Simulation summary

tantalum carbide in Fm-3m, #225, titanium atoms randomly occupying tantalum lattice sites, 2.9 defects per 100 lattice sites, i.e. 6% of the Ta sublattice
functional: PBEsol
calculated density: 14.1 g/cm3
(V − V_perfect)/V_perfect at equal number of lattice sites (uncertainty ≥ 0.5 pp): -0.5 %

polar orthorhombic Hf0.5Zr0.5O2 whose cation sites are 6.25% La and 3.12% Ge, with 1.56% of the O sites vacant to compensate, zero pressure, one Zr15Hf14La2GeO63 SQS
functional: r²SCAN+rVV10
theoretical density: 7.891 g/cm3
effective frequency of the polar lattice vibrations: 292 1/cm

cation-codoped polar orthorhombic HfO2 containing Y (6.25% of cation sites) and Nb (6.25% of cation sites), zero pressure, one Hf28Y2Nb2O64 SQS
functional: r²SCAN+rVV10
theoretical density: 9.945 g/cm3
effective frequency of the polar lattice vibrations: 305 1/cm

P21/c monoclinic phase of Hf0.5Zr0.5O2 with Fe dopants at 18.8% of cation sites and charge-neutralizing O vacancies at 4.69% of sites, zero pressure, one Hf13Zr13Fe6O61 SQS
functional: r²SCAN+rVV10
remark: an electronic state is unsure
theoretical density: 7.327 g/cm3
effective frequency of the polar lattice vibrations: 340 1/cm

wurtzite Al0.67Sc0.33N doped with 16.7% La on the cation sites, (0001) epitaxial film, +1% biaxial strain, alloy modeled by one Al24Sc16La8N48 SQS
functional: r²SCAN+rVV10
theoretical density: 4.145 g/cm3
effective polar phonon frequency (⊥ c): 465 1/cm
effective polar-mode frequency along the c-axis: 399 1/cm

vacancy-compensated Nd-doped Pca2₁ ZrO2, Nd on 6.25% of cation sites and vacancies on 1.56% of O sites, zero pressure, one Zr30Nd2O63 SQS
functional: r²SCAN+rVV10
theoretical density: 6.073 g/cm3
effective frequency of the polar lattice vibrations: 294 1/cm

solid Ru(C7H7O)(C5H5) (C7H7O has SMILES CC([O-])=C1C=CC=C1), molecular crystal, space group P21/c, Z = 4 in the primitive cell
functional: rev-vdW-DF2
crystal density: 1.872 g/cm3
unique-axis cell parameter: 13.473 angstrom

monoclinic (P21/c) HfO2 with Gd on 6.25% of the cation sites and compensating vacancies on 1.56% of the O sites, clamped to the polar phase's (111) plane at +1% biaxial strain, in its own lowest orientation, one quasi-random Hf30Gd2O63 cell
functional: r²SCAN+rVV10
remark: the monoclinic phase is strongly distorted
theoretical density: 9.720 g/cm3
effective frequency of the polar lattice vibrations: 241 1/cm

tetragonal (P42/nmc) ZrO2 with N on 3.12% of the anion sites and F on 3.12% of the anion sites, supercell of Zr32O60N2F2, σ_ij = 0 for all components
functional: r²SCAN+rVV10
theoretical density: 6.062 g/cm3
effective frequency of the polar lattice vibrations: 195 1/cm

solid C17H45GeN3Si4 (SMILES CC(C)(C)C1=[N+]([Si](C)(C)C)[Ge-]([N]([Si](C)(C)C)[Si](C)(C)C)[N]1[Si](C)(C)C), molecular crystal, space group P21/c, Z = 4 in the primitive cell
functional: rev-vdW-DF2
crystal density: 1.199 g/cm3
unique-axis cell parameter: 10.051 angstrom

(Gd, Ta)-codoped t-Hf0.5Zr0.5O2 (P42/nmc) with dopants on 3.12% and 3.12% of cation sites, respectively, zero pressure, one Hf15Zr15GdTaO64 SQS
functional: r²SCAN+rVV10
theoretical density: 8.387 g/cm3

Pca21-phase ZrO2 with aluminum on 6.25% of its cation sites, 1.56% of its O sites vacant to compensate and a further 1.56% vacant without compensation, zero pressure, one Zr30Al2O62 SQS
functional: r²SCAN+rVV10
theoretical density: 5.875 g/cm3
effective frequency of the polar lattice vibrations: 288 1/cm

solid Al3(C4H9O)3Cl6 (C4H9O has SMILES CCCC[O-]), molecular solid with P-1 symmetry, 4-formula-unit primitive cell, idealized ordered version of a disordered crystal
functional: rev-vdW-DF2
crystal density: 1.458 g/cm3

amorphous Ti37Al27C36
functional: r2SCAN
remark: not checked against measurements; a learned potential made the glass
density: 3.90 g/cm³
rough bulk modulus: 140 GPa

polar orthorhombic Hf0.5Zr0.5O2 whose cation sites are 6.25% Y and 3.12% Ge, with 1.56% of the O sites vacant to compensate, zero pressure, one Zr15Hf14Y2GeO63 SQS
functional: r²SCAN+rVV10
theoretical density: 7.871 g/cm3
effective frequency of the polar lattice vibrations: 293 1/cm

wurtzite GaN doped with 33.3% Y on the cation sites, (0001) epitaxial film, -3% biaxial strain, alloy modeled by one Ga32Y16N48 SQS
functional: r²SCAN+rVV10
theoretical density: 5.818 g/cm3
effective polar phonon frequency (⊥ c): 487 1/cm
effective polar-mode frequency along the c-axis: 447 1/cm